DFT results

WC predicts that tetragonal AuGeYZn2 (I4mm, No. 107) has a density of states N(E) averaged over approximately E_F ± 0.2 eV of 0.307 states/eV per atom.
revTPSS gives β-MoB (Cmcm) (+2.4% biaxial strain in the (100) plane) a density of states N(E) averaged over approximately E_F ± 0.2 eV of 0.468 states/eV per atom, a mean Fermi velocity ⟨v_F⟩ of 5.783 10⁵ m/s, an E(ε) − E(0) of 22.02 meV atom⁻¹ and a mean in-plane stress (negative in compression) of 14.05 GPa.
r²SCAN predicts that tetragonal CHf2O (P4/nmm, No. 129) (keeping the Hf2CN lattice) has a density of states N(E) averaged over approximately E_F ± 0.2 eV of 0.315 states/eV per atom.
SG4 gives cubic perovskite BaMoO3 (-3% [111] uniaxial strain) a density of states N(E) averaged over approximately E_F ± 0.2 eV of 0.360 states/eV per atom, an E(ε) − E(0) of 8.746 meV atom⁻¹ and an applied uniaxial stress (σ > 0 for tension) of -7.157 GPa.
AM05 predicts that tetragonal Ag2Ni (I4/mmm, No. 139) (remark: doubtful: the average over energy may be far from the value at the Fermi level itself, and can even change the other way) has a density of states N(E) averaged over approximately E_F ± 0.2 eV of 0.730 states/eV per atom and a mean Fermi velocity ⟨v_F⟩ of 4.183 10⁵ m/s.
rev-vdW-DF2 gives hexagonal Sb2Te (P-3m1, No. 164) (+3% (0001) biaxial strain, out-of-plane dimension fixed) a density of states N(E) averaged over approximately E_F ± 0.2 eV of 0.054 states/eV per atom, an E(ε) − E(0) of 17.21 meV atom⁻¹ and a mean in-plane stress (negative in compression) of 2.747 GPa.
r²SCAN predicts that trigonal Ge2LaMgNi2 (P-3m1, No. 164) (keeping the MgLaNi2Si2 lattice) has a density of states N(E) averaged over approximately E_F ± 0.2 eV of 0.599 states/eV per atom, a ħω_p (directional average) of 4.604 eV, a free-carrier plasma energy in the ab plane of 4.976 eV, a c-axis unscreened plasma energy of 3.751 eV, a product of resistivity and electron mean free path, averaged over directions of 11.71 10⁻¹⁶ Ω m² and a ρλ perpendicular to the c-axis of 9.987 10⁻¹⁶ Ω m².
mBEEF gives orthorhombic Hf2MgN (Cmcm, No. 63) (keeping the Hf2ZnN lattice) a density of states N(E) averaged over approximately E_F ± 0.2 eV of 0.377 states/eV per atom.
mBEEF gives trigonal Sn2Te3 (P-3m1, No. 164) a density of states N(E) averaged over approximately E_F ± 0.2 eV of 0.449 states/eV per atom.
vdW-DF3-opt1 predicts that cubic BaF6W (Fm-3m, No. 225) (remark: doubtful: the average over energy may be far from the value at the Fermi level itself, and can even change the other way) has a density of states N(E) averaged over approximately E_F ± 0.2 eV of 1.934 states/eV per atom.
optPBE-vdW predicts that SrAuO2 (P4/mmm) has a density of states N(E) averaged over approximately E_F ± 0.2 eV of 0.127 states/eV per atom.
GFN1-xTB (tight binding) gives trigonal CGe6Si (P3m1, No. 156) (+0.75% biaxial strain parallel to (0001)) a density of states N(E) averaged over approximately E_F ± 0.2 eV of 0.135 states/eV per atom, an E(ε) − E(0) of 1.374 meV atom⁻¹ and a mean in-plane stress (negative in compression) of 1.299 GPa.
HSE12s predicts that orthorhombic AlCa2Zn (Cmcm, No. 63) has a density of states N(E) averaged over approximately E_F ± 0.2 eV of 0.519 states/eV per atom.
WC gives tetragonal GeMn4Pd4 (I4/mmm, No. 139) (keeping the Ag4Pd4Ge lattice) a density of states N(E) averaged over approximately E_F ± 0.2 eV of 0.669 states/eV per atom, a spin polarisation of the electronic states near the Fermi level of -38.18 % and a largest on-site spin moment of 3.871 Bohr magnetons.
DFT-LDA predicts that cubic HHf3Sn (Pm-3m, No. 221) has a density of states N(E) averaged over approximately E_F ± 0.2 eV of 0.938 states/eV per atom.
TM predicts that hexagonal Ge2Re3Sn (P6/mmm, No. 191) (keeping the Mn3SnGe2 lattice) has a density of states N(E) averaged over approximately E_F ± 0.2 eV of 0.694 states/eV per atom.